DFT results

Task: estimate the r2SCAN+rVV10 result for triclinic Br₆PdY (P-1).
Answer: largest atomic moment 0.50 μB, magnetisation 0.00 T and lead of parallel spins over the best other order -5 meV per magnetic atom

Task: estimate the r2SCAN result for orthorhombic EuLiSb (Pnma).
Answer: largest atomic moment 6.90 μB, magnetisation 1.04 T, size of the spin polarisation at Fermi level 100 % and lead of parallel spins over the best other order 11 meV per magnetic atom

Q: What does r2SCAN+U give for triclinic Mn₂Na₃O₅ (P-1)?
A: The largest atomic moment is 3.29 μB, the magnetisation is 0.00 T and the lead of parallel spins over the best other order is -6 meV per magnetic atom.

Q: What does r2SCAN+rVV10 give for tetragonal AuCsF₃ (I4/mcm)?
A: The largest atomic moment is 0.28 μB, the magnetisation is 0.00 T and the lead of parallel spins over the best other order is -12 meV per magnetic atom.

Q: What does r2SCAN+rVV10 give for triclinic Fe₆Mn₂O₁₁ (P1)?
A: The largest atomic moment is 3.68 μB, the magnetisation is 0.12 T and the lead of parallel spins over the best other order is -170 meV per magnetic atom.

Task: estimate the r2SCAN result for CrF2 (P-1).
Answer: largest atomic moment 2.81 μB, magnetisation 0.00 T and lead of parallel spins over the best other order -225 meV per magnetic atom
When CrF2 (distorted rutile, P21/c) is measured, the ordered moment is 3.96 μB (for Cr).

Q: What does PBE give for tetragonal CuMn₂Ni₄Rh (I4/mmm)?
A: The largest atomic moment is 3.22 μB, the magnetisation is 0.98 T, the size of the spin polarisation at Fermi level is 22 % and the lead of parallel spins over the best other order is 92 meV per magnetic atom.

Task: estimate the PBE result for L12 Pt₃V.
Answer: largest atomic moment 1.45 μB, magnetisation 0.25 T, size of the spin polarisation at Fermi level 75 % and lead of parallel spins over the best other order 39 meV per magnetic atom
As measured, Pt3V (Pm-3m) has a saturation moment per atom of 0.0253 μB (Cu3Au type, atomically ordered). As measured, Pt3V (phase not stated) has an ordered moment of 1 μB (for V, 1.7 K, atomically ordered).